Calculated properties

Compound & Symmetry & System & Functional & Result & measured \\
\hline
Ti2SnO6 & P-31m & - & MACE-MPA-0 (machine-learned potential) & lowest zone-centre optic mode frequency (negative when imaginary) 30.64 cm^-1 & - \\
Zn$_{2}$LiNaRb$_{2}$Se$_{4}$ & C222, No. 21 & - & PET-OMat-S (machine-learned potential) & lowest zone-centre optic mode frequency (negative when imaginary) 45.19 cm^-1 & - \\
Hf2ZrGa3 & Cmmm & +1.5% biaxial strain in the (001) plane & HSE06 & lowest zone-centre optic mode frequency (negative when imaginary) 108.3 cm^-1 & - \\
ZnCuAgSc & F$\bar{4}$3m, No. 216 & - & LDA & lowest zone-centre optic mode frequency (negative when imaginary) 105.0 cm^-1 & - \\
Mg2Cd3S5 & Imm2 & - & PBEsol & lowest zone-centre optic mode frequency (negative when imaginary) 42.27 cm^-1; ε$_{∞}$ (isotropic average) 5.293; long-wavelength index of refraction (isotropic average) 2.301 & - \\
Al$_{2}$VTi$_{3}$C$_{2}$ & P3m1, No. 156 & - & PET-OMat-S (machine-learned potential) & lowest zone-centre optic mode frequency (negative when imaginary) 95.37 cm^-1 & - \\
B20 CoSi & P213 & -1.2% uniaxial strain along [110] & r2SCAN & lowest zone-centre optic mode frequency (negative when imaginary) 207.7 cm^-1 & - \\
Cu$_{4}$ZrIn & F$\bar{4}$3m, No. 216 & - & HSE06 & lowest zone-centre optic mode frequency (negative when imaginary) 97.69 cm^-1 & - \\
pyrite-type SiO$_{2}$ & - & at a pressure of 1.5 GPa & r2SCAN & lowest zone-centre optic mode frequency (negative when imaginary) 346.1 cm^-1; ε$_{∞}$ (isotropic average) 3.727; long-wavelength index of refraction (isotropic average) 1.931; refractive index difference n$_{e}$ − n$_{o}$ 0.000 & SiO2 (amorphous) at ambient pressure: electronic permittivity = 2.1; SiO2 (quartz, P3121) at ambient pressure: refractive index = 1.552 (single crystal, at 515 nm), size of the birefringence = 0.00906 (single crystal, at 632.8 nm) \\
Ru$_{5}$Ti$_{3}$ & P$\bar{6}$m2, No. 187 & - & PBEsol & lowest zone-centre optic mode frequency (negative when imaginary) -91.40 cm^-1 & - \\
ZrTe$_{2}$ & R$\bar{3}$m, No. 166 & - & rev-vdW-DF2 & lowest zone-centre optic mode frequency (negative when imaginary) 96.41 cm^-1 & - \\
TaRu2 & Cmmm & - & PET-OMat-S (machine-learned potential) & lowest zone-centre optic mode frequency (negative when imaginary) 90.90 cm^-1 & - \\
InPd & Pm$\bar{3}$m, No. 221 & -0.8% strain applied along the [110] axis & HSE06 & lowest zone-centre optic mode frequency (negative when imaginary) 135.8 cm^-1 & - \\
GaZn$_{5}$Zr & P4/mmm, No. 123 & - & PBEsol & lowest zone-centre optic mode frequency (negative when imaginary) 60.01 cm^-1 & - \\
Fr4ZnSb2 & R-3m & - & PBEsol & lowest zone-centre optic mode frequency (negative when imaginary) 18.86 cm^-1 & - \\
ZrLiNO & Pmmn, No. 59 & fixed LiTiNO cell & PBEsol & lowest zone-centre optic mode frequency (negative when imaginary) 163.0 cm^-1 & - \\
AlIn$_{3}$Sb$_{2}$As$_{2}$ & C2, No. 5 & at a pressure of 1.5 GPa & HSE06 & lowest zone-centre optic mode frequency (negative when imaginary) 50.88 cm^-1 & - \\
Ge$_{5}$Si$_{3}$ & Pm, No. 6 & - & GFN1-xTB (tight binding) & lowest zone-centre optic mode frequency (negative when imaginary) 53.12 cm^-1 & - \\
TaBiCaBaO$_{6}$ & Cm, No. 8 & - & r2SCAN & lowest zone-centre optic mode frequency (negative when imaginary) -65.51 cm^-1 & - \\
CsBa2TaO5 & Immm & on the lattice of RbBa2TaO5 & PBEsol & lowest zone-centre optic mode frequency (negative when imaginary) 66.24 cm^-1; ε$_{∞}$ (isotropic average) 4.412; long-wavelength index of refraction (isotropic average) 2.101 & - \\
InCs$_{2}$As & Amm2, No. 38 & - & PBEsol & lowest zone-centre optic mode frequency (negative when imaginary) 35.38 cm^-1 & - \\
Cs3AgMoWO8 & P3m1 & - & PET-OMat-S (machine-learned potential) & lowest zone-centre optic mode frequency (negative when imaginary) 26.80 cm^-1 & - \\
Mg$_{4}$Cl$_{3}$FAt$_{4}$ & I$\bar{4}$2m, No. 121 & - & r2SCAN+D3(BJ) & lowest zone-centre optic mode frequency (negative when imaginary) -107.7 cm^-1 & - \\
Ru$_{2}$VNb & P4/mmm, No. 123 & - & MACE-MPA-0 (machine-learned potential) & lowest zone-centre optic mode frequency (negative when imaginary) 66.60 cm^-1 & - \\
AgLaAs & P6$_{3}$/mmc, No. 194 & - & optB88-vdW & lowest zone-centre optic mode frequency (negative when imaginary) 39.70 cm^-1 & - \\
Ti2PtAl3 & Cmmm & - & PBEsol & lowest zone-centre optic mode frequency (negative when imaginary) 112.8 cm^-1; electron-phonon interaction constant lambda 0.288; conduction-electron mean free path at 300 K 5.530 nm & - \\
L12 FeNi$_{3}$ & - & (001)-plane biaxial strain: -1.2% & EAM (force field) & lowest zone-centre optic mode frequency (negative when imaginary) 205.7 cm^-1 & - \\
CaPbWO6 & P312 & - & PET-MAD-S 1.6 (machine-learned potential) & lowest zone-centre optic mode frequency (negative when imaginary) -25.64 cm^-1 & - \\
Ti2CSi & P63/mmc & +1.5% biaxial strain in the (0001) plane & r2SCAN & lowest zone-centre optic mode frequency (negative when imaginary) 119.0 cm^-1 & - \\
GaPt$_{2}$Zr$_{2}$Sb & I$\bar{4}$2d, No. 122 & +1.6% strain applied along the [110] axis & r2SCAN & lowest zone-centre optic mode frequency (negative when imaginary) 96.55 cm^-1 & - \\
ZnBaOSe & P6$_{3}$mc, No. 186 & - & PBEsol & lowest zone-centre optic mode frequency (negative when imaginary) 45.55 cm^-1; ε$_{∞}$ (isotropic average) 5.635; long-wavelength index of refraction (isotropic average) 2.374; refractive index difference n$_{e}$ − n$_{o}$ -0.308 & - \\
HfSeTe & P6$_{3}$mc, No. 186 & - & rVV10 & lowest zone-centre optic mode frequency (negative when imaginary) 14.55 cm^-1 & - \\